Calculated properties

At the r²SCAN+rVV10 level, AuBr$_{2}$ [P$\bar{1}$, No. 2] shows a m$_{e}$* of 1.30 m_0. According to r²SCAN, Ca$_{2}$Si$_{5}$N$_{8}$ [Cc, No. 9] has a m$_{e}$* of 0.60 m_0. At the r²SCAN level, hexagonal Ga$_{2}$S$_{3}$ shows a m$_{e}$* of 0.30 m_0. At the r²SCAN level, Lu2Si2O7 [P21/c] shows a m$_{e}$* of 0.48 m_0. According to r²SCAN, MgZn$_{2}$O$_{3}$ [Immm, No. 71] has a m$_{e}$* of 0.27 m_0. According to r²SCAN, Ca$_{3}$Cu$_{2}$O$_{4}$Cl$_{2}$ [I4/mmm, No. 139] has a m$_{e}$* of 1.10 m_0. According to r²SCAN+U, Sr3CoSb2O9 [C2/m] has a m$_{e}$* of 0.43 m_0. According to r²SCAN+U, Mn$_{2}$O(PO$_{4}$) [P$\bar{1}$, No. 2] has a m$_{e}$* of 4.50 m_0. According to r²SCAN+U+rVV10, Cs$_{2}$GaTiI$_{6}$ [Immm, No. 71] has a m$_{e}$* of 3.30 m_0. At the r²SCAN+U level, FeSn3(PO4)6 [R3] shows a m$_{e}$* of 5.70 m_0. At the r²SCAN+rVV10 level, YInGeS4 [P21] shows a m$_{e}$* of 0.87 m_0. According to r²SCAN+rVV10, Sr$_{4}$As$_{2}$Te [Fd$\bar{3}$m, No. 227] has a m$_{e}$* of 0.41 m_0. According to r²SCAN, HgZn3S4 [Pmn21] has a m$_{e}$* of 0.19 m_0. At the r²SCAN+rVV10 level, NH4La(C2O4)(SO4)·H2O [P21/c] shows a m$_{e}$* of 5.60 m_0. According to r²SCAN+rVV10, USnTe$_{4}$ [Cmc2$_{1}$, No. 36] has a m$_{e}$* of 4.50 m_0. At the r²SCAN level, Ag$_{2}$GeTeO$_{6}$ [R3, No. 146] shows a m$_{e}$* of 0.29 m_0.